DFT results

SCAN0 run on La3SeO3 (R-3), neutral La interstitial, 28-atom cell finished: theoretical largest Eg near the Fermi energy = 2.086 eV, theoretical energy gap between occupied and unoccupied states = 0.000 eV
vdW-DF3-opt1 run on CuMo₇N₈ (Aem2), middle pair (remark: doubtful: the cells may differ in a second way, such as a distortion that only some of them made, so their differences needn't come from the stated change) finished: average DOS within approximately ±0.4 eV of the Fermi level = 0.395 states/eV per atom
rev-vdW-DF2 run on TiTa₂VSi₈ (C2), neutral tantalum vacancy, 36-atom cell, from the pure elements (remark: doubtful: it includes the strain energy of another functional's geometry) finished: ΔEf = 0.93 eV
HSE06 run on Cu2GeSeTe2 (Cmc21), neutral Se vacancy, 36-atom cell finished: theoretical energy gap between occupied and unoccupied states = 0.000 eV
r²SCAN run on MnHgC₄N₄S₄ (I4̄) finished: maximum spin magnetic moment on a single atom = 4.125 μB
r²SCAN run on L10 VIr (P4/mmm), silicon dopant on an iridium site, 1 in 16 finished: average DOS within approximately ±0.4 eV of the Fermi level = 0.927 states/eV per atom
HSE06 run on PZO (Imma), neutral antisite lead on the zirconium sublattice, 30-atom cell finished: mean outward relaxation of the nearest neighbours around the defect = 0.045 angstrom, maximum change in position of a host atom = 0.065 angstrom
r²SCAN run on SrCuSi₃ (I4mm) finished: average DOS within approximately ±0.4 eV of the Fermi level = 0.200 states/eV per atom